First-principles data

SevenNet-l3i5 (machine-learned potential) gives Hf2Ta2NbC5 in R-3m (biaxially strained by -2% in the (0001) plane) a volume of 11.5 A^3/atom.

PET-MAD-S 1.6 (machine-learned potential) predicts that ordered InAs0.5Sb0.5 in P4/mmm has a volume of 25.6 A^3/atom.